{"compound": "HgZrTeO6", "space_group": "P-31c, trigonal", "method": "r2SCAN", "average Bader volume of Hg [Å3]": 18.7, "average Bader volume of Zr [Å3]": 10.4, "average Bader volume of Te [Å3]": 8.5, "average Bader volume of O [Å3]": 14.1}
{"compound": "monoclinic SiAs", "space_group": "C2/m", "method": "r²SCAN+rVV10", "average Bader volume of Si [Å3]": 15.2, "average Bader volume of As [Å3]": 30.5}
{"compound": "CaRuGe", "space_group": "P4/nmm", "method": "r2SCAN", "average Bader volume of Ca [Å3]": 15.1, "average Bader volume of Ru [Å3]": 19.9, "average Bader volume of Ge [Å3]": 26.8}
{"compound": "La2Pd3Sb", "space_group": "P63/mmc, hexagonal", "method": "r2SCAN", "average Bader volume of La [Å3]": 22.2, "average Bader volume of Pd [Å3]": 23.8, "average Bader volume of Sb [Å3]": 29.1}
{"compound": "CaMgAu", "space_group": "I4/mmm", "method": "r2SCAN", "average Bader volume of Ca [Å3]": 15.4, "average Bader volume of Mg [Å3]": 9.9, "average Bader volume of Au [Å3]": 46.3}
{"compound": "Sr2Ru2P2N", "space_group": "C2/m, monoclinic", "method": "r2SCAN", "average Bader volume of Sr [Å3]": 18.0, "average Bader volume of Ru [Å3]": 17.6, "average Bader volume of P [Å3]": 22.8, "average Bader volume of N [Å3]": 13.3}
{"compound": "TaWCr2", "space_group": "Fm-3m, cubic", "method": "r2SCAN", "average Bader volume of Ta [Å3]": 14.7, "average Bader volume of W [Å3]": 18.1, "average Bader volume of Cr [Å3]": 11.8}
{"compound": "Sr2NF", "space_group": "R3m, rhombohedral", "method": "r2SCAN", "average Bader volume of Sr [Å3]": 19.0, "average Bader volume of N [Å3]": 19.9, "average Bader volume of F [Å3]": 18.3}